{"formula": "Zn4In3HgAl4", "sg": "I4mm", "xc": "optPBE-vdW", "energy relative to the composition-weighted average of ZnInAl and ZnHgAl in their P4/nmm forms [meV atom⁻¹]": 0.832}